We ran HSE06 hybrid DFT on RaBaZnN2 (space group C2/m) and found that its assured complexity factor of the holes in HSE06 is 2, its assured density-of-states mass of the holes in HSE06 is 2.32 mₑ, its least vertical distance from the electrons' band to the next, near its edge, in HSE06, up to 5 eV is 0.4 eV, its mean mass of the heavier carrier in HSE06 is 1.47 mₑ and its contrast between the electrons' and the holes' directions in HSE06 is 6.
When NaZnP (space group P63/mmc) (carriers: holes) is calculated with a calculation of masses (PBEsol's bands fitted to HSE06's, with spin-orbit coupling), the assured complexity factor of the holes in HSE06 is 2 and the least vertical distance from the holes' band to the next, near its edge, in HSE06 is 0.00 eV.